DFT results

1. hydroxylated wz-ZnO(0001) (5.6 μ-OH nm⁻²), surface Zn atom (bonded to 3 O, and to F of the adsorbate; 1.2 Å below the adsorbate-free surface's top heavy atom) beside reacted HF (split into F (on Zn) and H (on O)), coverage 0.92 per nm²: r²SCAN ΔSCF on r²SCAN+rVV10 geometries (remark: its lab check passed, but had no case like this; the slab has an unscreened polarization field; the slab's own field lowers the top's lines by roughly 0.2 eV against the substrate's; other products may be lower) core-level Zn 2p3/2 binding-energy shift (relative to the substrate's own line) 0.20 eV, initial-state part of the Zn 2p3/2 shift (relative to the substrate's own line) -0.15 eV